Relaxed structures from a DFT study of Si on Ga's site at the Ga core of the 90° Shockley partial in GaSb (F-43m)

They can include metastable forms and reference structures, such as a clean host or a free molecule. Learned potentials proposed many of the starting structures, and made any amorphous part.

The defect in the dipole's cell (Ga287Sb288Si, charge +1), relaxed in r2SCAN:
576
Lattice="21.2393 -21.3152 0.0118 23.7565 21.3152 -0.032 0 0 17.3492" pbc="T T T"
Sb 22.124 -18.207 0.013
Ga 24.599 -17.308 0.012
Sb 24.487 -14.652 0.008
Sb 16.975 -14.638 0.01
Ga 19.485 -13.749 0.013
Ga 26.951 -13.716 0.001
Sb 11.882 -11.098 0.02
Sb 19.444 -11.086 0.009
Sb 26.917 -11.076 -0.001
Ga 21.953 -10.206 0.005
Sb 29.425 -7.564 -0.006
Sb 21.983 -7.546 0.006
Ga 24.49 -6.656 0.002
Ga 31.917 -6.707 0.016
Ga 9.305 -6.622 0.017
Ga 16.982 -6.649 -0.001
Sb 31.966 -4.056 0.015
Sb 9.211 -3.956 0.019
Sb 24.609 -3.995 0.001
Ga 4.147 -3.103 0.018
Ga 19.657 -3.11 0
Ga 27.12 -3.097 -0.007
Sb 20.015 -0.462 -0.001
Ga 1.227 0.449 0.036
Sb 8.288 3.105 0
Sb 22.856 3.104 -0.004
Sb 38.352 3.061 0.005
Sb 15.511 3.237 0.022
Ga 25.382 4.013 -0.005
Ga 40.849 4.017 -0.01
Ga 18.009 4.078 0.022
Sb 33.099 6.602 0.023
Sb 18.076 6.701 -0.004
Sb 25.503 6.669 -0.003
Ga 28.026 7.549 0.002
Ga 35.63 7.521 -0.006
Ga 20.566 7.573 -0.004
Sb 13.131 10.169 -0.008
Sb 20.577 10.215 0
Sb 28.065 10.212 -0.002
Ga 15.61 11.045 0.022
Ga 23.065 11.112 -0.008
Ga 30.583 11.098 0.012
Sb 23.024 13.766 -0.01
Sb 30.556 13.768 -0.005
Ga 18.054 14.571 -0.015
Ga 25.516 14.657 -0.012
Sb 25.408 17.314 -0.019
Ga 20.403 18.181 -0.016
Sb 3.77 -0.448 0.101
Ga 8.595 0.425 0.083
Ga 33.074 3.909 0.069
Sb 15.583 13.68 0.067
Ga 34.465 -3.264 0.189
Ga 14.954 0.652 0.347
Sb 34.985 -0.685 0.696
Ga 12.67 0.645 1.337
Sb 37.623 -0.659 1.919
Sb 13.226 -3.866 2.002
Sb 11.921 3.172 2.024
Sb 30.622 -11.094 2.143
Ga 13.173 -6.556 2.094
Ga 15.856 -3.061 2.142
Sb 31.103 -0.501 2.121
Ga 26.281 0.461 2.092
Ga 42.511 0.471 2.14
Ga 7.03 4.058 2.123
Si 14.306 4.143 2.131
Ga 9.404 7.598 2.095
Ga 24.119 18.192 2.148
Sb 18.39 -18.193 2.179
Ga 20.881 -17.293 2.182
Sb 20.753 -14.641 2.177
Sb 28.183 -14.621 2.153
Ga 15.659 -13.796 2.18
Ga 23.245 -13.755 2.173
Sb 15.652 -11.107 2.171
Sb 23.2 -11.1 2.17
Ga 33.122 -10.29 2.159
Ga 10.624 -10.166 2.193
Ga 18.176 -10.208 2.18
Ga 25.688 -10.202 2.171
Sb 33.115 -7.665 2.165
Sb 25.713 -7.551 2.169
Sb 10.634 -7.467 2.18
Sb 18.211 -7.534 2.186
Ga 20.739 -6.66 2.177
Ga 28.206 -6.673 2.161
Sb 5.453 -3.97 2.195
Sb 20.866 -3.996 2.183
Sb 28.301 -4.018 2.162
Ga 38.004 -3.273 2.168
Ga 30.796 -3.159 2.187
Ga 23.393 -3.095 2.167
Ga 7.96 -3.026 2.23
Sb 16.427 -0.444 2.238
Sb 23.73 -0.445 2.15
Ga 18.917 0.441 2.202
Sb 4.598 3.099 2.171
Sb 19.164 3.098 2.173
Sb 26.636 3.107 2.152
Ga 36.936 3.858 2.167
Ga 21.66 4.006 2.169
Ga 29.208 3.967 2.16
Sb 29.297 6.641 2.162
Sb 36.886 6.567 2.156
Sb 14.351 6.726 2.163
Sb 21.77 6.66 2.166
Ga 16.868 7.547 2.174
Ga 31.842 7.503 2.205
Ga 24.269 7.566 2.166
Sb 16.843 10.181 2.188
Sb 24.307 10.224 2.165
Sb 31.869 10.199 2.178
Ga 19.327 11.077 2.17
Ga 26.812 11.117 2.164
Sb 19.286 13.724 2.169
Sb 26.788 13.779 2.16
Ga 21.761 14.631 2.16
Ga 29.296 14.681 2.167
Sb 21.65 17.284 2.15
Sb 23.772 20.851 2.16
Ga 35.588 -6.817 2.276
Ga 5.079 0.455 2.252
Sb 34.288 3.007 2.292
Sb 35.56 -4.187 2.377
Sb 7.67 -0.363 2.418
Ga 33.549 0.442 2.611
Sb 12.646 -0.386 3.865
Ga 12.068 -2.989 4.221
Sb 41.227 -0.466 4.245
Ga 29.872 0.446 4.241
Ga 38.653 0.45 4.202
Ga 10.685 4.129 4.245
Sb 22.131 -18.203 4.35
Sb 16.972 -14.652 4.343
Sb 24.48 -14.655 4.343
Ga 19.483 -13.761 4.344
Ga 26.955 -13.764 4.338
Sb 19.447 -11.099 4.342
Sb 26.904 -11.12 4.335
Ga 29.383 -10.25 4.32
Ga 14.394 -10.161 4.33
Ga 21.955 -10.215 4.34
Sb 21.988 -7.556 4.339
Sb 29.379 -7.62 4.329
Sb 14.41 -7.466 4.303
Ga 31.88 -6.854 4.333
Ga 24.49 -6.658 4.336
Sb 31.881 -4.237 4.33
Sb 24.608 -4.002 4.332
Ga 19.622 -3.088 4.348
Ga 27.112 -3.108 4.327
Sb 27.383 -0.454 4.303
Ga 1.246 0.458 4.328
Sb 15.431 3.11 4.253
Sb 22.871 3.104 4.335
Sb 38.321 3.094 4.32
Sb 8.224 3.224 4.312
Ga 17.938 4.008 4.314
Ga 25.398 4.008 4.324
Ga 40.845 4.004 4.308
Sb 10.642 6.748 4.253
Sb 18.046 6.652 4.348
Sb 25.518 6.672 4.328
Ga 20.54 7.541 4.334
Ga 35.63 7.506 4.336
Ga 28.042 7.562 4.327
Sb 13.127 10.206 4.328
Sb 20.563 10.189 4.334
Sb 28.09 10.235 4.327
Ga 23.05 11.096 4.333
Ga 30.613 11.142 4.337
Sb 23.012 13.75 4.329
Sb 30.619 13.831 4.328
Ga 18.055 14.594 4.347
Ga 25.502 14.642 4.326
Sb 25.385 17.297 4.319
Ga 20.41 18.198 4.314
Ga 24.606 -17.304 4.352
Sb 11.883 -11.108 4.355
Ga 16.956 -6.611 4.353
Ga 9.387 -6.505 4.358
Sb 39.218 -4.074 4.362
Sb 17.047 -3.937 4.364
Sb 9.406 -3.794 4.359
Ga 4.113 -3.118 4.351
Sb 3.754 -0.459 4.353
Sb 19.995 -0.442 4.424
Ga 15.132 0.403 4.363
Ga 22.545 0.454 4.358
Sb 30.434 3.061 4.358
Sb 33.093 6.592 4.406
Ga 13.117 7.581 4.353
Ga 15.622 11.031 4.368
Sb 15.603 13.656 4.406
Ga 34.289 -3.292 4.543
Ga 33.057 3.896 4.467
Ga 8.781 0.653 4.691
Sb 33.801 -0.698 5.067
Ga 11.059 0.641 5.701
Sb 31.15 -0.674 6.261
Sb 37.666 -0.506 6.434
Ga 42.492 0.455 6.42
Sb 11.814 3.13 6.38
Sb 18.363 -18.205 6.513
Ga 20.861 -17.307 6.517
Sb 20.74 -14.651 6.518
Sb 28.186 -14.615 6.52
Ga 23.235 -13.767 6.515
Ga 15.706 -13.744 6.511
Sb 15.675 -11.073 6.495
Sb 23.188 -11.111 6.512
Sb 30.629 -11.101 6.485
Ga 33.12 -10.266 6.514
Ga 10.624 -10.17 6.523
Ga 18.196 -10.196 6.509
Ga 25.677 -10.219 6.503
Sb 25.695 -7.57 6.507
Sb 33.112 -7.638 6.524
Sb 10.633 -7.473 6.523
Sb 18.229 -7.533 6.504
Ga 20.753 -6.658 6.506
Ga 28.188 -6.711 6.501
Ga 13.167 -6.554 6.491
Sb 28.251 -4.068 6.504
Sb 5.427 -4.005 6.509
Sb 20.878 -4 6.502
Sb 13.212 -3.86 6.479
Ga 30.742 -3.275 6.479
Ga 37.963 -3.171 6.51
Ga 7.921 -3.052 6.508
Ga 23.405 -3.1 6.502
Ga 15.803 -2.996 6.545
Sb 23.753 -0.453 6.516
Ga 26.261 0.478 6.493
Sb 4.607 3.114 6.505
Sb 19.108 3.093 6.499
Sb 26.616 3.121 6.504
Ga 14.281 4.022 6.463
Ga 21.627 3.992 6.49
Ga 29.168 4.005 6.497
Ga 37.042 3.987 6.528
Ga 7.056 4.066 6.515
Sb 14.336 6.662 6.494
Sb 21.759 6.65 6.503
Sb 29.282 6.668 6.506
Sb 36.952 6.656 6.503
Ga 16.822 7.535 6.517
Ga 24.264 7.549 6.496
Ga 31.819 7.543 6.542
Ga 9.418 7.581 6.45
Sb 16.846 10.172 6.534
Sb 24.302 10.208 6.498
Sb 31.86 10.224 6.515
Ga 19.33 11.062 6.504
Ga 26.808 11.096 6.497
Sb 19.3 13.705 6.5
Sb 26.775 13.758 6.492
Ga 21.765 14.644 6.496
Ga 29.281 14.651 6.491
Sb 21.657 17.301 6.488
Ga 24.128 18.207 6.488
Sb 23.801 20.868 6.465
Ga 35.595 -6.805 6.58
Sb 35.567 -4.176 6.648
Sb 7.33 -0.437 6.616
Ga 4.852 0.452 6.558
Ga 18.672 0.452 6.575
Sb 34.521 3.06 6.637
Sb 16.064 -0.327 6.726
Ga 35.239 0.488 6.946
Sb 11.066 -0.418 8.207
Ga 30.137 0.448 8.544
Sb 14.443 -7.514 8.638
Ga 11.707 -3.011 8.552
Sb 27.55 -0.457 8.596
Sb 41.387 -0.467 8.627
Ga 38.904 0.435 8.554
Sb 30.47 3.09 8.638
Ga 10.682 4.09 8.566
Sb 10.646 6.715 8.609
Sb 22.127 -18.206 8.686
Ga 24.603 -17.308 8.683
Sb 24.488 -14.652 8.682
Sb 16.976 -14.637 8.685
Ga 19.485 -13.748 8.689
Ga 26.953 -13.719 8.677
Sb 11.882 -11.097 8.695
Sb 19.444 -11.085 8.685
Sb 26.92 -11.078 8.673
Ga 14.406 -10.193 8.667
Ga 21.953 -10.205 8.682
Ga 29.409 -10.207 8.655
Sb 29.426 -7.564 8.669
Sb 21.983 -7.544 8.683
Ga 24.49 -6.655 8.678
Ga 31.92 -6.71 8.687
Ga 9.302 -6.624 8.692
Ga 16.979 -6.638 8.671
Sb 31.967 -4.059 8.688
Sb 39.208 -4.101 8.655
Sb 9.209 -3.959 8.693
Sb 17.098 -3.973 8.664
Sb 24.608 -3.994 8.678
Ga 4.148 -3.102 8.692
Ga 19.651 -3.104 8.673
Ga 27.119 -3.097 8.669
Sb 20.005 -0.457 8.672
Ga 1.229 0.45 8.71
Ga 22.52 0.459 8.655
Sb 8.269 3.105 8.66
Sb 22.843 3.106 8.667
Sb 38.353 3.062 8.681
Sb 15.518 3.234 8.664
Ga 33.073 3.909 8.745
Ga 25.371 4.012 8.668
Ga 40.85 4.018 8.666
Ga 17.994 4.061 8.674
Sb 33.099 6.602 8.698
Sb 18.071 6.691 8.682
Sb 25.5 6.668 8.672
Ga 28.023 7.547 8.677
Ga 35.629 7.522 8.669
Ga 13.126 7.561 8.656
Ga 20.555 7.57 8.672
Sb 13.126 10.184 8.658
Sb 20.578 10.214 8.677
Sb 28.063 10.211 8.673
Ga 15.609 11.05 8.702
Ga 23.065 11.112 8.667
Ga 30.581 11.096 8.687
Sb 15.584 13.684 8.742
Sb 23.025 13.766 8.665
Sb 30.554 13.766 8.67
Ga 18.055 14.575 8.66
Ga 25.517 14.658 8.662
Sb 25.409 17.315 8.656
Ga 20.404 18.183 8.659
Sb 3.771 -0.447 8.775
Ga 8.596 0.427 8.754
Ga 34.466 -3.264 8.863
Ga 14.94 0.678 9.012
Sb 34.985 -0.685 9.37
Ga 12.653 0.66 10.013
Sb 37.624 -0.657 10.594
Sb 13.225 -3.862 10.676
Sb 11.878 3.152 10.698
Sb 28.188 -14.623 10.828
Ga 23.246 -13.755 10.848
Sb 15.651 -11.104 10.846
Sb 23.202 -11.1 10.845
Sb 30.625 -11.098 10.818
Ga 33.124 -10.286 10.833
Ga 25.691 -10.204 10.846
Sb 33.115 -7.663 10.84
Sb 25.715 -7.552 10.844
Ga 28.208 -6.674 10.836
Ga 13.171 -6.551 10.769
Sb 28.302 -4.018 10.837
Ga 38.004 -3.271 10.843
Ga 23.388 -3.091 10.842
Ga 15.851 -3.043 10.816
Sb 31.104 -0.504 10.795
Sb 23.723 -0.442 10.824
Ga 26.275 0.461 10.766
Ga 42.514 0.473 10.815
Sb 4.596 3.1 10.845
Sb 19.144 3.103 10.845
Sb 26.626 3.107 10.827
Ga 36.937 3.859 10.842
Ga 21.641 4.004 10.843
Ga 29.202 3.966 10.835
Ga 7.029 4.055 10.796
Ga 14.285 4.149 10.807
Sb 29.295 6.641 10.837
Sb 36.886 6.568 10.831
Sb 21.765 6.658 10.84
Sb 14.356 6.757 10.841
Ga 9.411 7.593 10.77
Ga 16.849 7.567 10.848
Ga 24.263 7.565 10.84
Sb 24.305 10.223 10.839
Ga 19.334 11.091 10.844
Ga 26.811 11.117 10.839
Sb 19.292 13.736 10.844
Sb 26.788 13.779 10.835
Ga 21.766 14.638 10.835
Ga 29.295 14.682 10.842
Sb 21.654 17.29 10.825
Ga 24.123 18.196 10.823
Sb 23.776 20.854 10.835
Sb 18.395 -18.191 10.854
Ga 20.886 -17.292 10.858
Sb 20.754 -14.64 10.852
Ga 15.659 -13.794 10.855
Ga 10.623 -10.165 10.868
Ga 18.174 -10.202 10.855
Sb 10.633 -7.466 10.855
Sb 18.207 -7.526 10.86
Ga 20.737 -6.655 10.852
Sb 5.455 -3.968 10.87
Sb 20.86 -3.99 10.857
Ga 30.798 -3.163 10.861
Ga 7.961 -3.024 10.906
Sb 16.41 -0.427 10.912
Ga 18.901 0.448 10.874
Ga 5.082 0.457 10.926
Ga 31.841 7.503 10.88
Sb 16.858 10.196 10.862
Sb 31.868 10.198 10.853
Ga 35.588 -6.815 10.951
Sb 34.289 3.007 10.967
Sb 35.561 -4.186 11.052
Sb 7.673 -0.36 11.091
Ga 33.549 0.441 11.286
Sb 12.667 -0.382 12.544
Ga 12.074 -2.979 12.899
Sb 41.228 -0.464 12.92
Ga 29.871 0.444 12.914
Ga 38.653 0.45 12.877
Ga 10.668 4.11 12.89
Sb 10.654 6.736 12.921
Sb 22.136 -18.202 13.027
Ga 24.613 -17.304 13.03
Sb 16.972 -14.651 13.017
Sb 24.482 -14.656 13.018
Ga 19.483 -13.759 13.017
Ga 26.957 -13.767 13.011
Sb 11.883 -11.108 13.029
Sb 19.447 -11.098 13.015
Sb 26.907 -11.122 13.01
Ga 29.386 -10.252 12.993
Ga 14.394 -10.159 13.005
Ga 21.955 -10.214 13.013
Sb 21.987 -7.555 13.012
Sb 29.38 -7.621 13.004
Sb 14.409 -7.463 12.978
Ga 31.882 -6.857 13.011
Ga 24.489 -6.657 13.009
Ga 16.954 -6.602 13.029
Ga 9.387 -6.501 13.032
Sb 31.882 -4.24 13.007
Sb 39.219 -4.072 13.037
Sb 24.607 -4.001 13.004
Sb 17.041 -3.926 13.04
Sb 9.411 -3.79 13.034
Ga 4.115 -3.116 13.026
Ga 19.617 -3.083 13.024
Ga 27.111 -3.107 13.001
Sb 3.758 -0.457 13.029
Sb 27.382 -0.454 12.975
Ga 1.25 0.46 13.004
Ga 22.538 0.456 13.033
Sb 15.438 3.1 12.96
Sb 22.856 3.107 13.012
Sb 30.432 3.06 13.03
Sb 38.322 3.095 12.995
Sb 8.206 3.226 12.999
Ga 17.922 3.99 13.007
Ga 25.387 4.008 13.001
Ga 40.847 4.004 12.982
Sb 18.04 6.641 13.011
Sb 25.515 6.671 13.001
Ga 20.529 7.537 13.006
Ga 35.63 7.506 13.01
Ga 13.123 7.604 12.999
Ga 28.04 7.562 13.001
Sb 13.121 10.223 13.013
Sb 20.563 10.187 13.006
Sb 28.089 10.235 13.002
Ga 15.62 11.035 13.038
Ga 23.049 11.095 13.008
Ga 30.612 11.143 13.011
Sb 23.013 13.75 13.004
Sb 30.62 13.832 13.002
Ga 18.055 14.597 13.021
Ga 25.503 14.643 13.001
Sb 25.387 17.298 12.993
Ga 20.411 18.201 12.989
Sb 19.988 -0.436 13.096
Ga 15.148 0.429 13.06
Ga 33.056 3.896 13.141
Sb 33.092 6.592 13.08
Sb 15.605 13.66 13.081
Ga 34.29 -3.292 13.218
Ga 8.783 0.659 13.364
Sb 33.8 -0.698 13.742
Ga 11.065 0.642 14.364
Sb 31.149 -0.674 14.935
Sb 11.815 3.135 15.038
Sb 37.665 -0.507 15.109
Ga 42.493 0.455 15.095
Ga 14.282 4.023 15.132
Sb 14.337 6.662 15.146
Ga 9.419 7.579 15.104
Sb 23.801 20.869 15.139
Sb 18.364 -18.205 15.188
Ga 20.861 -17.307 15.192
Sb 20.74 -14.651 15.191
Sb 28.186 -14.614 15.196
Ga 23.235 -13.767 15.189
Ga 15.706 -13.744 15.185
Sb 15.675 -11.073 15.168
Sb 23.188 -11.111 15.186
Sb 30.629 -11.103 15.16
Ga 33.119 -10.265 15.199
Ga 10.624 -10.17 15.197
Ga 18.196 -10.196 15.182
Ga 25.677 -10.219 15.175
Sb 25.695 -7.57 15.18
Sb 33.112 -7.637 15.208
Sb 10.633 -7.473 15.197
Sb 18.229 -7.533 15.176
Ga 20.753 -6.657 15.179
Ga 28.188 -6.711 15.174
Ga 13.167 -6.554 15.168
Sb 28.251 -4.068 15.177
Sb 5.428 -4.004 15.184
Sb 20.878 -3.999 15.174
Sb 13.211 -3.859 15.158
Ga 30.742 -3.275 15.154
Ga 37.962 -3.171 15.185
Ga 7.922 -3.051 15.182
Ga 23.405 -3.1 15.176
Ga 15.803 -3.004 15.237
Sb 23.753 -0.452 15.187
Ga 4.854 0.452 15.236
Ga 26.26 0.478 15.167
Sb 4.609 3.114 15.191
Sb 19.106 3.094 15.189
Sb 26.616 3.121 15.176
Ga 21.626 3.992 15.181
Ga 29.168 4.005 15.169
Ga 37.042 3.987 15.201
Ga 7.058 4.068 15.203
Sb 21.759 6.651 15.174
Sb 29.282 6.668 15.179
Sb 36.952 6.656 15.177
Ga 16.823 7.535 15.175
Ga 24.264 7.549 15.171
Ga 31.819 7.544 15.216
Sb 16.846 10.172 15.204
Sb 24.302 10.208 15.173
Sb 31.861 10.225 15.189
Ga 19.33 11.062 15.175
Ga 26.808 11.097 15.172
Sb 19.301 13.705 15.174
Sb 26.776 13.758 15.167
Ga 21.765 14.644 15.17
Ga 29.281 14.652 15.166
Sb 21.657 17.301 15.163
Ga 24.128 18.207 15.162
Ga 35.595 -6.806 15.255
Sb 35.567 -4.176 15.324
Sb 7.334 -0.435 15.29
Ga 18.68 0.451 15.257
Sb 34.521 3.06 15.31
Sb 16.075 -0.337 15.408
Ga 35.238 0.487 15.62
Sb 11.067 -0.406 16.881
Ga 11.71 -3.004 17.231
Ga 30.137 0.449 17.218
Ga 38.903 0.434 17.228
Ga 10.699 4.103 17.217
Ga 14.406 -10.196 17.342
Ga 29.407 -10.207 17.326
Sb 14.444 -7.517 17.313
Sb 39.207 -4.104 17.329
Sb 17.105 -3.987 17.343
Sb 27.551 -0.457 17.269
Sb 41.386 -0.469 17.301
Ga 22.528 0.457 17.332
Sb 30.472 3.091 17.31
Sb 10.634 6.722 17.28
Ga 13.119 7.54 17.3
